DFT results

| formula | space group | case | functional | remark | log10 diffusivity (m²/s, T = 100 °C) | log10 diffusivity (m²/s, T = 400 °C) | log10 diffusivity (m²/s, T = 800 °C) | activation energy for diffusion from the Arrhenius slope at 400 °C [eV] | common logarithm of the diffusion frequency factor D₀ in m²/s at 400 °C |
|---|---|---|---|---|---|---|---|---|---|
| Co | P63/mmc | F migration by the interstitial mechanism, ferromagnetic | PBEsol + harmonic transition-state theory on rescaled RPBE geometries and vibrations | not checked against measurements; most of the impurity would be trapped at vacancies, so a measured diffusivity would be lower | -13.9 | -10.6 | -9.1 | 0.55 | -6.5 |